DFT results

formula  space group  case  method  result
ordered Ga$_{0.2}$Al$_{0.8}$As(010) slab  Imm2, orthorhombic  film thickness 10.1 Å  HSE06@PBE  calculated direct band gap 2.090 eV
Hf$_{6}$O  P-31c, trigonal  carbon-for-oxygen substitution, 1 in every 6 substituted  DFT-r2SCAN  DOS near E$_{F}$ (about ±0.4 eV) 0.522 states/eV per atom
ordered Sn$_{0.5}$Ge$_{0.3}$Si$_{0.2}$  Cm, monoclinic  aluminum-for-tin substitution (next to 4 Sn), 1 in every 15 substituted  MACE-MPA-0 (machine-learned potential)  energy of substitution 0.05 eV
PbF2  Fm-3m  (111) surface, 10.2 Å film  MACE-MPA-0 (machine-learned potential)  E$_{surf}$ 0.21 J m⁻²